Simulation summary

[TASK] gallium dangling bond back-bonded to three nitrogen atoms near the interface of Al₂SiO₅ with the (0001) surface of GaN, 0.8 Å into the GaN from interface 1, the Ga face, (0001), of GaN against Al2SiO5 (remark: one site in one model; the same calculation in HSE06 failed its lab check on Si and SiC): ε(+1/0) − E_VBM, GaN = 2.41 eV
[LDA on PBEsol geometries] AlRu [No. 221], random distribution of aluminum vacancies, 6.1 per 100 lattice sites, or 12% of the Al sites (remark: run without spin, though such a defect may be magnetic): density of states at the Fermi level = 0.87 states/(eV atom)